Simulation summary

silicon carbide (SiC) (#186), Li_i at the C-terminated core of the 30° Shockley partial of a basal-plane dislocation, 4H polytype, Burgers vector 1/3⟨1-100⟩, line along ⟨11-20⟩, glide plane (0001), core structure: glide set, with its core atoms paired along the line, one defect per 12.3 Å of line by r2SCAN (remark: not checked against measurements) => transition level above the bulk valence band (+1/0, at the core) 1.05 eV, transition level above the bulk valence band (0/-1, at the core) 1.32 eV
GaP (F-43m), Si on P's site at the P core of the perfect 60° dislocation, Burgers vector 1/2⟨110⟩, line along ⟨110⟩, glide plane (111), core structure: glide set, with a 5/7 ring and a single period, one defect per 15.4 Å of line by r2SCAN (remark: not checked against measurements) => transition level above the bulk valence band (0/-1, in the bulk) 0.08 eV